Calculated properties

Within MACE-MPA-0 (machine-learned potential), Oᵢ⁰ in Ag1 Al1 (space group #11) (32-atom host supercell, Ag-rich regime) is found to have a defect formation energy of -3.40 eV.
The (100) surface of FePt (space group C2/m) (13.0 Å film) was studied in vdW-DF2, where its net moment equals 1.64 μB/atom.